DFT results

Crystal, Space group, System, Method, Remark, Result
Cs₂B₂ZrO₆, No. 166, -, DFT-PBEsol, doubtful: it relaxed to a cell whose proportions differ from the given one's by over 8%, bulk modulus B 46 GPa
sodium lutetium oxide NaLuO₂, No. 194, +1% [11̄00] uniaxial strain, DFT-HSE06, -, calculated band gap 5.22 eV
IrNiSn4, P4/mmm, -, DFT-HSE06, -, electronic DOS in a window of about ±0.2 eV centered on the Fermi energy 0.260 states/eV per atom; G_Hill 37.18 GPa; VRH Young's modulus 100.5 GPa; elastic stiffness coefficient c11 154.9 GPa; elastic stiffness coefficient c12 103.5 GPa; elastic stiffness coefficient c13 79.45 GPa
Pd-Al-Sn compound Pd₉AlSn₂, No. 164, -, SCAN, doubtful: it includes the strain energy of another functional's geometry, ΔEf -0.53 eV atom⁻¹
Cs₃SeO₄F, No. 215, -, DFT-HSE06, -, volume per atom 25.1 A^3/atom
Ni2GeO4, Fd-3m, at 4 GPa, DFT-PBEsol, without LO-TO splitting, ω_max(Γ) 694 1/cm
Rb-Li-Bi compound RbLi₂Bi, No. 59, -, DFT-PBEsol, -, bulk modulus B 16 GPa
Cs₂Sn₂BrCl₅, No. 8, -, evGW0@r2SCAN, -, calculated lowest direct bandgap 4.677 eV